hybrid DFT (HSE06) predicts that the complex formed by Ti at the Hf position and C at the O position in ordered Hf0.5Zr0.5O2 (Pc) (polar orthorhombic phase, Hf and Zr in alternate (001) planes, charge -1, spin 1/2, on the O site with 2 Hf and 1 Zr at a mean 2.11 Å, about C1 symmetry, nucleus: Ti with 1 C at 1.90 Å and 6 O at 2.06 to 2.42 Å, part of the defect, 1.9 Å from the atom with the most spin) (remark: transition-metal guests' couplings missed their lab check; this charge is never the stable one; much of the isotropic part may be the PAW potential's error; the orbital term is left out, and may be large) has an isotropic HFCC of titanium-47 of 2.56 MHz.
hybrid DFT (HSE06) predicts that Mo at the Ti position in tetragonal strontium titanate (charge 0, spin 1, about C4h symmetry, nucleus: Ti with 6 O at 1.88 to 1.99 Å, 3.9 Å from the atom with the most spin, mean of 2 alike) (remark: hardly checked against measurements for such a metal; much of the isotropic part may be the PAW potential's error; some of the distortion may be the host's own; the orbital term is left out, and may be large) has an isotropic HFCC of titanium-47 of 2.04 MHz.